{"compound": "wurtzite ZnTe", "space_group": "P6₃mc, hexagonal", "method": "PBEsol", "density [g/cm³]": 5.742, "mean distance to the nearest neighbour [Å]": 2.625, "lattice constant a [Å]": 4.278, "lattice constant c [Å]": 7.042, "mean distance from the Zn site to its 4 nearest neighbours [Å]": 2.627, "expt.": "a = 4.31, c = 7.09 Å (wurtzite, 298 K); ZnTe (zincblende, F-43m): density 5.6 g/cm³ (300 K)"}
{"compound": "Hg₅STe₄", "space_group": "I4/mmm, tetragonal", "system": "P = 1.5 GPa", "method": "PBE", "lattice constant a [Å]": 4.238, "lattice constant c [Å]": 30.14, "density [g/cm³]": 9.480, "mean distance to the nearest neighbour [Å]": 2.876, "mean distance from the Hg site to its 6 nearest neighbours [Å]": 3.005}
{"compound": "W2MoTe2SSe3", "system": "sheet", "method": "HSE06@PBE", "remark": "doubtful", "electron affinity [eV]": 3.21}
{"compound": "ThRu₃Si₂", "space_group": "P6/mmm, hexagonal", "method": "LDA", "density of states within about 0.2 eV of the Fermi level [states/eV per atom]": 0.605}